Q: What does HISS give for an O vacancy with added N near the interface of monoclinic HfO2(001) on amorphous SiO2 (1.5 Å into the monoclinic HfO2 from interface 1) (remark: one site in one model; a lower state of another sort isn't counted; includes a wider rearrangement of the stack; not checked against measurements)?
A: The binding energy (positive if bound) relative to a free N atom (Fermi level at the VBM of monoclinic HfO2) is 6.56 eV.

Q: What does r²SCAN give for O-deficient site (V_O) with added N close to the a-SiO2/a-InGaZnO4 interface (within non-crystalline InGaZnO4, 1.3 Å from interface no. 1) (remark: one site in one model; a lower structure may be missing; the passivant doesn't stay bonded at the defect; includes a wider rearrangement of the stack; an unsure charge correction; not checked against measurements)?
A: The N binding energy with E_F at the valence band edge of a-InGaZnO4 (free-atom reference, positive = bound) is 4.97 eV and the N binding energy with E_F at midgap of a-InGaZnO4 (free-atom reference, positive = bound) is 2.70 eV.